Calculated properties

1. plutonium ruthenium silicide (PuRuSi) (Pnma, #62): r2SCAN meta-GGA density of states at the Fermi energy including spin-orbit interaction 0.64 per eV per atom
2. zirconium beryllium phosphide (Zr2BeP) (P2_1/m, #11): r2SCAN meta-GGA absorption cross section per unit volume of a small sphere in water from 400 to 700 nm 14 μm²/μm³, absorption cross section per unit volume of a small sphere in water from 700 to 1350 nm 5.8 μm²/μm³
3. C9H4ClErN2O8 (P-1, #2): r2SCAN+rVV10 shifted to the HSE06 gap zero-frequency electronic refractive index 1.83, optical dielectric constant 3.33, n(589 nm) 1.89, optical anisotropy Δn in the long-wavelength limit 0.425, birefringence at a wavelength of 589 nm 0.515, Abbe coefficient 16
4. niobium ruthenium aluminum silicide (Nb2Ru5AlSi2) (P4/mbm, #127): r2SCAN meta-GGA nearest-neighbour bond length d(Ru–Si) 2.30 angstrom, nearest-neighbour bond length d(Ru–Al) 2.58 angstrom, nearest-neighbour bond length d(Nb–Si) 2.68 angstrom
5. Sc3Cu4Si2 (P-62m): r2SCAN meta-GGA rigidity modulus 66.7 GPa, Young's modulus (Y) 168 GPa, Poisson's ratio 0.26, mass density 5.33 g/cm³, inverse volume compressibility 118 GPa, elastic anisotropy index Aᵁ 0.38
6. CaScAlSiO6 (P2_1/c, #14): r2SCAN meta-GGA formation energy per atom -3.45 eV/atom
7. intermetallic TiCo2Rh (P4/mmm, #123): r2SCAN meta-GGA volume magnetization μ0M 0.64 T, DOS spin polarization at EF -82 %
8. yttrium rhodium antimonide (Y4RhSb) (P2_1/m, #11): r2SCAN meta-GGA average Bader charge of Y 1.22 e, average Bader charge of Rh -2.85 e, average Bader charge of Sb -2.04 e
9. intermetallic Pt2Cu3 (C2/m, #12): r2SCAN meta-GGA real permittivity ε′ at 633 nm -9.9, imaginary permittivity ε″ at 633 nm 22
10. barium iridate (BaIrO3) (P6_3mc, #186): r2SCAN meta-GGA Drude plasma frequency 2.74 eV, Fermi velocity vF (rms) 3.00 ×10⁵ m/s, ρλ 26.3 ×10⁻¹⁶ Ω m², lowest Drude plasma frequency 0.81 eV, largest principal value of ωp 4.61 eV, ρλ along the most favorable axis 10.7 ×10⁻¹⁶ Ω m²
11. intermetallic Pd3CuZn2 (P4/mmm, #123): r2SCAN meta-GGA reflectance at 450 nm 53 %, reflectance at 550 nm 57 %, reflectance at 633 nm 60 %, reflectance at 650 nm 61 %
12. Fr2(HF2)F2 (P4/mmm, #123): r2SCAN meta-GGA nearest-neighbour bond length d(H–F) 1.13 angstrom, F–F nearest-neighbor distance 1.98 angstrom, nearest-neighbour bond length d(Fr–F) 3.00 angstrom
13. C6H6AsBrO3 (P2_1/c, #14): HSE06 hybrid DFT calculated minimum direct band gap 4.99 eV, calculated band gap with SOC 4.96 eV
14. ytterbium gold antimonide (YbAuSb) (P6_3mc, #186): r2SCAN meta-GGA ε″ (interband, 3 eV) 23, ε″ (interband, 5 eV) 8.0
15. intermetallic BaPd2Au10 (Fmmm, #69): r2SCAN meta-GGA average QTAIM atomic volume of Ba 23.0 Å3, average QTAIM atomic volume of Pd 16.0 Å3, average QTAIM atomic volume of Au 19.5 Å3
16. intermetallic Ti9In2Ga (P4/mmm, #123): r2SCAN meta-GGA average QTAIM atomic volume of Ti 15.1 Å3, average QTAIM atomic volume of In 28.2 Å3, average QTAIM atomic volume of Ga 24.5 Å3